- Zn2HfSnO6 (space group P21/c, No. 14): r2SCAN meta-GGA average distance between Hf and its 6 nearest neighbours 2.078 angstrom, average distance between Sn and its 6 nearest neighbours 2.070 angstrom
- HfZr2Se4 (space group P1, No. 1): r2SCAN meta-GGA average distance between Hf and its 6 nearest neighbours 2.719 angstrom
- HfZrNi4Cu6 (space group Immm, No. 71): r2SCAN meta-GGA average distance between Hf and its 6 nearest neighbours 2.716 angstrom
- Mn2HfZr2S8 (space group C2/m): HSE06 hybrid DFT average distance between Hf and its 6 nearest neighbours 2.533 angstrom
- Hf2TiVTe8 (space group C2/m, No. 12): r²SCAN+D3(BJ) average distance between Hf and its 6 nearest neighbours 2.857 angstrom
- Hf2PtS2Se4 (space group Cm, No. 8): r²SCAN+D3(BJ) average distance between Hf and its 6 nearest neighbours 2.618 angstrom
- HfZrTi4N6 (space group Cm, No. 8): r2SCAN meta-GGA average distance between Hf and its 6 nearest neighbours 2.192 angstrom, average distance between Zr and its 6 nearest neighbours 2.214 angstrom